| Crystal | Space group | Case | Theory | Remark | Result |
|---|---|---|---|---|---|
| amorphous In-Zn-O with In:Zn = 1:1 | - | Zn atom (bonded to 4 O at 1.94 to 2.00 Å), sample 6, generated by quenching, no defect introduced | HSE06 on r²SCAN geometries | such values missed their lab check; a learned potential made the glass | C_Q(⁶⁷Zn) 30.0 MHz |
| bare W(110) | - | band of the C-C stretch of CH2 bonded to C and Ru (mixed with the C-C stretch of CH3 bonded to C; one mode per cell) at the reacting site after the step Ru(dmbd)(CO)3 → Ru(dmbd)(CO)2* + CO* (dmbd = 2,3-dimethylbutadiene), 1.1 nm² cell | r²SCAN+rVV10 | such values missed their lab check in r2SCAN+rVV10; the product may have lower forms | harmonic frequency ω 1299 cm^-1 |
| Al(CH<sub>3</sub>)<sub>3</sub>(ads) on F-precovered Ru(0001) with an F areal density of 11.8 × 10^14 cm⁻² | - | cell cross-section 1.02 nm^2 | r²SCAN+rVV10//rev-vdW-DF2 | the same calculation in rev-vdW-DF2 missed its lab check on clean surfaces; it may split as it lands; an adsorbed state may be short-lived; it binds differently on the clean surface | adsorption energy difference from the bare surface (positive if weaker) 0.14 eV |
| gas-phase protonolysis Ir(acac)(cod) + HCOOH → Ir(HCOO)(cod) + Hacac | - | Hacac: acetylacetone (enol), acac: acetylacetonate, cod: 1,5-cyclooctadiene | r²SCAN-D4//ωB97X-D3(BJ) | the same calculation in ωB97M-V missed its lab check on transition metals' reaction enthalpies | molar reaction enthalpy Δ<sub>r</sub>H at T = 298 K 48.6 kJ/mol |
| rutile germanium(IV) oxide | P4<sub>2</sub>/mnm, No. 136 | substitutional Co impurity at the Ge site, overall spin moment 2 μB when the defect charge is -1, 3 μB when it is -2, metastable arrangement when it is -1 | r2SCAN meta-GGA | a lower electronic state was found; this method missed its lab check | (-/2-) defect level above the top of the valence band 2.29 eV; (-/2-) defect level below the bottom of the conduction band 0.22 eV |
| CoSi<sub>2</sub>(111) surface reaction SiH<sub>3</sub>CH<sub>3</sub>* → SiH<sub>2</sub>CH<sub>3</sub>* + H* (Si-terminated slab, 16.1 at./nm² of preadsorbed Si) | - | cell cross-section 1.12 nm^2 | rev-vdW-DF2 | this method missed its lab check on clean surfaces' barriers | E<sub>TS</sub> − E<sub>IS</sub>, with the adsorbed reactant as initial state 0.60 eV; E<sub>a</sub> of the reverse step, with the products adsorbed apart as the reference 1.53 eV; transition-state level on the energy profile, with the gas-phase reactant as zero 0.35 eV |
| H-terminated Si(110) (initially one H per surface Si) with 2.4 H atoms per nm² replaced by F | - | recoil ejection of F from the surface, 7.028 eV primary knock-on atom F in the topmost position, 1 F–Si bond to the slab, directed along the normal toward vacuum, 1.25 nm² cell, 0 K, one simulation | r²SCAN molecular dynamics | - | out-of-plane kinetic energy of the fluorine atom at 6.6 fs 5.66 eV; out-of-plane kinetic energy of the fluorine atom at 14.26 fs 3.87 eV; out-of-plane kinetic energy of the fluorine atom at 23.14 fs 2.54 eV; out-of-plane kinetic energy of the fluorine atom at 33.64 fs 1.67 eV; out-of-plane kinetic energy of the fluorine atom at 47.14 fs 1.13 eV; out-of-plane kinetic energy of the fluorine atom at 62.14 fs 0.87 eV |
| HfSiO<sub>4</sub> (hafnium(IV) silicate) | I4<sub>1</sub>/amd, No. 141 | substitutional Bi impurity at the Hf site, charge 0, spin 1/2, about D2d symmetry, nucleus: O with 1 Si at 1.62 Å and 2 Hf at 2.09 to 2.29 Å, 4.57 Å from the atom with the most spin, mean of 4 alike | DD-PBE0 on HSE06 geometries | - | a<sub>iso</sub>(¹⁷O) -5.86 MHz; electron–nuclear dipolar coupling constant T for ¹⁷O (A∥ = A<sub>iso</sub> + 2T) -2.63 MHz; Voronoi atomic spin population ρ 0.014 electrons |